Calculated properties

PBEsol gives Ba2Fe3CuGa10 (Cm) an average distance from Fe to its 7 nearest neighbors of 2.435 Å and an average distance from Cu to its 7 nearest neighbors of 2.496 Å.